Calculated properties

Q: What does r²SCAN give for orthorhombic Nb$_{8}$Zn$_{2}$C$_{4}$AsP (No. 44)?
A: The crystallographic density D$_{x}$ is 7.471 g/cm3, the average nearest-neighbor distance ⟨d$_{NN}$⟩ is 2.323 angstrom, the lattice parameter along the a axis is 3.244 angstrom, the b is 25.06 angstrom, the lattice constant c is 5.620 angstrom and the average bond length from P to its 6 closest atoms is 2.570 angstrom.

Task: estimate the AM05 result for a (11$\bar{2}$0)-oriented rhombohedral Fe$_{2}$Co$_{2}$Ni surface (No. 160) (6.2 Å thick film) (remark: doubtful: it includes the strain energy of another functional's geometry).
Answer: surface energy per unit area 3.1 J m-2

Task: estimate the HSE result for a $\mathrm{Cu_{i}}$ (q = 0) center in tetragonal SnGe$_{2}$Si$_{5}$ (No. 111) (32-atom supercell, referenced to the pure elements) (remark: doubtful: it includes the strain energy of another functional's geometry).
Answer: E$_{form}$ 1.7 eV

Task: estimate the r²SCAN result for a neutral Sb vacancy (next to 5 La and 1 Y) in La3YSb4 (Cmmm) (32-atom cell, from the pure elements).
Answer: E$_{form}$ 3.5 eV

Q: What does r²SCAN give for orthorhombic Ti$_{5}$Te (No. 65)?
A: The E$_{f}$ is -0.2 eV atom⁻¹.

Task: estimate the GGA-PBEsol result for a (10$\bar{1}$1)-oriented rhombohedral Ta$_{2}$NbIn$_{2}$Se$_{6}$ surface (No. 155) (5.1 Å thick film).
Answer: surface energy per unit area 0.9 J m-2

Q: What does DFT-LDA give for Ga4Al2PBi3Sb2 (P1) (remark: doubtful: it includes the strain energy of another functional's geometry)?
A: The formation energy referenced to the R3 phases of Ga$_{4}$Al$_{2}$PSb$_{5}$ and Ga$_{4}$Al$_{2}$PBi$_{5}$ is -3.076 meV/atom.

Q: What does r²SCAN give for a $\mathrm{V_{O}}$ (q = 0) center (next to 2 Ga and 2 Mg) in monoclinic Mg$_{2}$Ga$_{3}$AlO$_{8}$ (No. 12) (simulation box of 28 atoms)?
A: The average nearest-neighbor outward relaxation at the defect site is -0.057 angstrom and the maximum host-atom displacement Δr$_{max}$ is 0.250 angstrom.

Q: What does HISS give for a (010) film of Ge$_{3}$O$_{4}$ (approx. thickness 12 Å, Se instead of the outermost O)?
A: The calculated E$_{gap}$ is 0.0 eV.

Q: What does GGA-PBEsol give for the (11-20) surface of AgCu3Ni2Sn2 (R-3m) (8.6 Å film)?
A: The E$_{vac}$ − E$_{F}$ is 4.6 eV.

Task: estimate the GGA-PBEsol result for a $\mathrm{Si_{W}}$ center in monoclinic SrWO$_{4}$ (strontium tungsten oxide) (No. 15) (substituted fraction x = 1/4) (remark: doubtful: it relaxed to a cell whose proportions differ from the given one's by over 8%).
Answer: substitution energy 3.5 eV

Task: estimate the HSE result for the (100) surface of BaTiRhP2 (I-4m2) (7.9 Å film).
Answer: E$_{vac}$ − E$_{F}$ 3.4 eV

Task: estimate the HSE result for α-Sr2VO4 (I4/mmm).
Answer: largest on-site spin moment 1.033 μ_B

Task: estimate the HSE result for a $\mathrm{O_{i}}$ (q = 0) center in orthorhombic In$_{2}$GaBAs$_{4}$ (No. 25) (simulation box of 32 atoms).
Answer: calculated largest eigenvalue gap in the neighborhood of the Fermi level 0.948 eV and calculated occupied-unoccupied gap 0.948 eV

Task: estimate the GGA-PBEsol result for ScAgPtO4 (Imma).
Answer: calculated largest eigenvalue gap in the neighborhood of the Fermi level 0.976 eV and calculated occupied-unoccupied gap 0.976 eV

Q: What does DFT-LDA give for the (010) surface of HfTi2CrC4 (C2/m) (7.7 Å film)?
A: The magnetization M is 0.1 μB per atom.

Task: estimate the r²SCAN result for orthorhombic TaVCo$_{10}$Cu$_{4}$ (No. 65) (remark: doubtful).
Answer: calculated E$_{gap}$ 0.0 eV

Task: estimate the r2SCAN+rVV10 result for a $\mathrm{Br_{Te}}$ center (site 1 of 4) in trigonal Sn$_{5}$Te$_{7}$ (No. 164) (substituted fraction x = 1/21).
Answer: DOS within ~0.4 eV of E$_{F}$ 0.485 states/eV per atom

Q: What does r²SCAN give for a neutral Ba vacancy in BaSrFe2O6 (P4/mmm) (40-atom cell)?
A: The DOS within ~0.4 eV of E$_{F}$ is 0.258 states/eV per atom, the spin polarisation near the Fermi level is -13.20 % and the largest on-site spin moment is 3.302 μ_B.

Task: estimate the r²SCAN result for a (010)-oriented orthorhombic Ti$_{6}$MoCo$_{5}$ surface (No. 65) (18.8 Å thick film).
Answer: DOS within ~0.2 eV of E$_{F}$ 0.787 states/eV per atom

Task: estimate the r²SCAN result for monoclinic AgAuN$_{2}$O$_{6}$ (No. 3) (remark: doubtful).
Answer: electron effective mass m* 1.02 m_0

Task: estimate the GGA-PBEsol result for a $\mathrm{Co_{Sn}}$ (q = 0) center in tetragonal CoPt$_{6}$Sn (No. 123) (32-atom supercell, referenced to the pure elements).
Answer: E$_{form}$ 1.5 eV

Task: estimate the r²SCAN result for a $\mathrm{Se_{Ti}}$ center in cubic strontium titanium trioxide (No. 221) (substituted fraction x = 1/8) (remark: doubtful: the cell's symmetry or starting geometry may have kept it from a lower structure).
Answer: calculated largest eigenvalue gap in the neighborhood of the Fermi level 0.860 eV and calculated occupied-unoccupied gap 0.860 eV
In the lab, undoped SrTiO3 (cubic perovskite, Pm-3m) shows a band gap of 3.2 eV.

Q: What does DFT-LDA give for a (110)-oriented tetragonal NiCuAl surface (No. 107) (4.1 Å thick film)?
A: The DOS within ~0.2 eV of E$_{F}$ is 0.536 states/eV per atom.

Q: What does r2SCAN+rVV10 give for HfMoSn2Se8 (C2/m) (remark: not the ground state)?
A: The average interlayer spacing is 6.040 angstrom.

Task: estimate the HSE result for a $\mathrm{Al_{Zn}}$ center (site 1 of 2) in trigonal MgCdZn$_{4}$O$_{6}$ (No. 143) (substituted fraction x = 1/12) (remark: doubtful: it includes the strain energy of another functional's geometry).
Answer: substitution energy -2.8 eV

Task: estimate the MACE-MPA-0 (machine-learned potential) result for trigonal Sr$_{9}$Sn$_{3}$O$_{2}$ (No. 164).
Answer: E$_{f}$ -1.2 eV atom⁻¹

Task: estimate the BEEF-vdW result for a $\mathrm{Pd_{Ti}}$ (q = 0) center (site 1 of 2) in hexagonal Ti$_{2}$Pt$_{3}$Pd$_{3}$ (No. 194) (48-atom supercell, referenced to the pure elements) (remark: doubtful: it includes the strain energy of another functional's geometry).
Answer: E$_{form}$ 3.0 eV

Q: What does HSE give for a (110)-oriented tetragonal Pt$_{3}$Zn$_{2}$ surface (No. 123) (7.9 Å thick film) (remark: doubtful: it includes the strain energy of another functional's geometry)?
A: The surface energy per unit area is 1.7 J m-2.

Q: What does r2SCAN+D3(BJ)-ATM give for a $\mathrm{In_{Zn}}$ center (site 3 of 3) in orthorhombic La$_{2}$CuZn$_{4}$Ga$_{3}$ (No. 21) (substituted fraction x = 1/12) (remark: doubtful)?
A: The substitution energy is -0.2 eV.

Q: What does r²SCAN give for a (11$\bar{2}$0)-oriented rhombohedral Ga$_{2}$Al$_{2}$NP$_{3}$ surface (No. 160) (7.3 Å thick film)?
A: The calculated E$_{gap}$ is 1.9 eV.

Task: estimate the GGA-PBEsol result for Ga2AlAsP2 (C2).
Answer: atomic volume 17 Å³ per atom